Calculated properties

| formula | system | functional | remark | shortest pseudocubic lattice parameter [angstrom] | intermediate axis length of the pseudocubic unit cell [angstrom] | largest of the three pseudocubic cell lengths [angstrom] |
|---|---|---|---|---|---|---|
| Yb-doped m-ZrO$_{2}$ (P21/c), 12.5 cat% Yb, with 3.12% compensating O vacancies | relaxed lattice parameters and positions (zero stress), one Zr$_{28}$Yb$_{4}$O$_{62}$ SQS, no configurational averaging | r2SCAN | not checked against measurements | 5.192 | 5.245 | 5.336 |
| monoclinic (P21/c) ZrO2 with Ce on 12.5% of the cation sites, with the dopants filling adjacent cation planes in turn, normal to the polar phase's a axis | stress-free, Zr28Ce4O64 cell | LDA | - | 5.142 | 5.216 | 5.269 |
| Zn-doped m-ZrO$_{2}$ (P21/c), 9.38 cat% Zn, with 4.69% compensating O vacancies | relaxed lattice parameters and positions (zero stress), one Zr$_{29}$Zn$_{3}$O$_{61}$ SQS, no configurational averaging | r2SCAN | not checked against measurements | 5.164 | 5.172 | 5.325 |
| Sb-doped m-Hf$_{0.5}$Zr$_{0.5}$O$_{2}$ (P21/c), 6.25 cat% Sb, with 1.56% compensating O vacancies | relaxed lattice parameters and positions (zero stress), one Hf$_{15}$Zr$_{15}$Sb$_{2}$O$_{63}$ SQS, no configurational averaging | PBEsol | not checked against measurements | 5.123 | 5.218 | 5.295 |
| P42/nmc tetragonal HfO$_{2}$, Al on 6.25% of cation sites, compensating O vacancies on 1.56% of O sites | Hf$_{30}$Al$_{2}$O$_{63}$ SQS supercell, one configuration, matched to the polar phase's (001) plane at +3% biaxial strain, own lowest-energy orientation | r²SCAN+rVV10 | not checked against measurements; the tetragonal cell is distorted, and is tetragonal only on average | 4.988 | 5.148 | 5.379 |
| orthorhombic antipolar Hf$_{0.5}$Zr$_{0.5}$O$_{2}$ (space group No. 61, Pbca) containing lanthanum on 6.25% of its cation sites and charge-balancing oxygen vacancies on 1.56% of its O sites | relaxed lattice parameters and positions (zero stress), one Hf$_{15}$Zr$_{15}$La$_{2}$O$_{63}$ SQS, no configurational averaging | LDA | not checked against measurements | 4.996 | 5.060 | 5.220 |
| orthorhombic antipolar ZrO$_{2}$ (space group No. 61, Pbca) containing lanthanum on 3.12% and niobium on 3.12% of its cation sites | relaxed lattice parameters and positions (zero stress), one Zr$_{30}$LaNbO$_{64}$ SQS, no configurational averaging | LDA | not checked against measurements | 5.003 | 5.044 | 5.219 |
| (Ga, Ta) co-doped monoclinic Hf$_{0.5}$Zr$_{0.5}$O$_{2}$ (P21/c) with 3.12% Ga and 3.12% Ta on the cation sites | relaxed lattice parameters and positions (zero stress), one Hf$_{15}$Zr$_{15}$GaTaO$_{64}$ SQS, no configurational averaging | LDA | not checked against measurements | 5.055 | 5.143 | 5.225 |
| tetragonal (P42/nmc) ZrO$_{2}$ co-doped with 12.5 at.% In and 12.5 at.% Ta (cation basis) | relaxed lattice parameters and positions (zero stress), one Zr$_{24}$In$_{4}$Ta$_{4}$O$_{64}$ SQS, no configurational averaging | LDA | not checked against measurements | 5.034 | 5.039 | 5.158 |
| Sc-doped m-HfO$_{2}$ (P21/c), 12.5 cat% Sc, with 3.12% compensating O vacancies | relaxed lattice parameters and positions (zero stress), one Hf$_{28}$Sc$_{4}$O$_{62}$ SQS, no configurational averaging | r²SCAN+rVV10 | not checked against measurements | 5.113 | 5.160 | 5.267 |
| non-polar orthorhombic (Pbcn) HfO2 with Bi on 12.5% of the cation sites and compensating vacancies on 3.12% of the O sites | stress-free, one quasi-random Hf28Bi4O62 cell | r2SCAN | not checked against measurements | 4.962 | 5.254 | 5.741 |
| antipolar orthorhombic (Pbca) Hf0.5Zr0.5O2 with Y on 6.25% of the cation sites and compensating vacancies on 1.56% of the O sites | clamped to the polar phase's (111) plane at 0% biaxial strain, in its own lowest orientation, one quasi-random Hf15Zr15Y2O63 cell | r²SCAN+rVV10 | not checked against measurements | 5.034 | 5.095 | 5.252 |
| tetragonal (P42/nmc) ZrO2 with Ca on 3.12% of the cation sites and Nb on 6.25% of the cation sites | stress-free, one quasi-random Zr29Nb2CaO64 cell | HSE06 | not checked against measurements | 5.073 | 5.085 | 5.202 |
| Ge:ZrO$_{2}$ in the antipolar Pbca phase, 6.25 cation% Ge | Zr$_{30}$Ge$_{2}$O$_{64}$ SQS supercell, one configuration, matched to the polar phase's (001) plane at 0% biaxial strain, own lowest-energy orientation | r2SCAN | not checked against measurements | 5.015 | 5.053 | 5.318 |
| antipolar orthorhombic Hf$_{0.5}$Zr$_{0.5}$O$_{2}$ (space group Pbca) with substitutional niobium at 12.5% of cation sites and charge-compensating vacancies at 3.12% of cation sites | relaxed lattice parameters and positions (zero stress), one Zr$_{14}$Hf$_{13}$Nb$_{4}$O$_{64}$ SQS, no configurational averaging | PBEsol | not checked against measurements | 4.980 | 5.048 | 5.225 |
| defective monoclinic ZrO$_{2}$ (P21/c) containing non-charge-compensated O vacancies, 3.12% of O sites | in its most stable orientation for a coherent match to the (001) plane of the polar polymorph under 0% biaxial strain, Zr$_{32}$O$_{62}$ supercell | r²SCAN+rVV10 | not checked against measurements | 5.063 | 5.263 | 5.269 |